Simulation summary

Crystal, Space group, System, Theory, E_form [eV per atom]
InSn2Cl5, No. 140, -, r2SCAN+rVV10, -1.17
AgS2, Pa-3, -, r2SCAN meta-GGA, -0.08
Li2BeH4, No. 31, nonmagnetic calculation, r2SCAN meta-GGA, -0.35
HfClF3, No. 11, -, rev-vdW-DF2, -3.34
KMgP, No. 129, -, r2SCAN meta-GGA, -0.81
Ba2ZnTeO6, No. 166, -, r2SCAN meta-GGA, -2.21
ordered LuW0.5Mo0.5N3, No. 7, -, r2SCAN+rVV10, -1.17
HfCdBi, No. 129, -, r2SCAN meta-GGA, -0.17